Compound	System	Theory	Remark	Result
Ru(0001), with a quarter layer of O in hcp hollows (2×2)	I atom (bonded to 3 Ru of the surface) of reacted SiH2I2 (split into HISi (on O and Ru), H (on Ru) and I (on Ru)), coverage 0.99 per nm²	RPBE ΔSCF on r2SCAN+rVV10 geometries	not checked against measurements; other products may be lower	I 3d5/2 core-level shift (CLS) from I bound to Si in gas-phase SiH₂I₂ after conversion to the vacuum scale by adding the adsorbate-free surface's work function -1.81 eV
hydroxylated α-Al2O3(0001), with 15.3 bridging OH per nm²	I atom (bonded to Si; accepting 2 H bonds from O; one of 2 alike) of intact adsorbed SiH2I2, coverage 0.73 per nm²	PBEsol ΔSCF on r2SCAN+rVV10 geometries	not checked against measurements	I 3d5/2 binding energy shift relative to I bonded to Si in gas-phase SiH₂I₂ -3.29 eV
hydroxyl-covered monoclinic HfO₂(1̄11) with OH densities of 2.3 nm⁻² (terminal) and 2.3 nm⁻² (bridging)	I atom (in HfI3; bonded to Hf) of reacted HfI4 (split into HfI3 (on Hf and O) and I (on Hf)), coverage 0.76 per nm²	r2SCAN ΔSCF on r2SCAN+rVV10 geometries	not checked against measurements; other products may be lower	I 3d5/2 binding energy shift relative to I bonded to Hf in gas-phase HfI₄ -2.06 eV; I 3d5/2 BE shift, initial-state part (reference: I bonded to Hf in gas-phase HfI₄) -1.20 eV; final-state relaxation contribution to the I 3d5/2 chemical shift from iodine bonded to hafnium in the free HfI₄ molecule -0.86 eV